First-principles data

crystal  space group  system  functional  smallest-magnitude principal component of the carbon-13 HFC tensor [MHz]  ¹³C hyperfine tensor eigenvalue with the second-largest absolute value [MHz]  ¹³C hyperfine tensor eigenvalue with the largest absolute value [MHz]  core-polarization contribution to the ¹³C isotropic hyperfine coupling constant [MHz]
4H-carborundum  P63mc  (C_i–O_i) defect complex, 4H polytype, charge -1, spin 1/2, about Cs symmetry, nucleus: C with 4 Si at 1.84 to 1.91 Å, 2.74 Å from the atom with the most spin, mean of 2 alike  HSE06  27.7  27.7  35.7  -1.89